{"formula": "V2Mn3Al", "sg": "Cmmm", "xc": "PET-OMat-S (machine-learned potential)", "bulk modulus B0 [GPa]": 139}
{"formula": "Mg2ZrPt3", "sg": "P4/mmm, tetragonal", "xc": "MACE-MPA-0 (machine-learned potential)", "bulk modulus B0 [GPa]": 111}
{"formula": "SrLaZn2Sb2", "sg": "P-3m1, trigonal", "xc": "DFT (PBEsol)", "bulk modulus B0 [GPa]": 53}
{"formula": "AgCo2Al3", "sg": "P4/mmm, tetragonal", "xc": "PET-OMAD-S (machine-learned potential)", "bulk modulus B0 [GPa]": 141}